How well do first-principles methods describe Ba(NO2)2·H2O (P65)?

### C11
| source | value | notes |
|---|---|---|
| lab | 54.2 GPa | single crystal |
| r²SCAN | 60.6 GPa | calculated |

### C12
| source | value | notes |
|---|---|---|
| lab | 27.5 GPa | single crystal |
| r²SCAN | 30 GPa | calculated |